Compound	Symmetry	Case	Method	Result
TaAl	Cmcm	-	DFT-HSE06	electronic density of states near the Fermi level (within about 0.2 eV) 0.329 states/eV per atom; average v$_{F}$ 6.508 10⁵ m/s
TiSe3	P21/m	+3.6% shear strain between [010] and [100]	DFT (LDA)	electronic density of states near the Fermi level (within about 0.2 eV) 0.190 states/eV per atom; strain energy 1.855 meV per atom; σ$_{shear}$ 0.841 GPa
Nb$_{2}$IrCo$_{5}$	Amm2	-	r2SCAN+rVV10	electronic density of states near the Fermi level (within about 0.2 eV) 0.774 states/eV per atom
TaNbCo	Fmmm	-	r2SCAN+rVV10	electronic density of states near the Fermi level (within about 0.2 eV) 0.822 states/eV per atom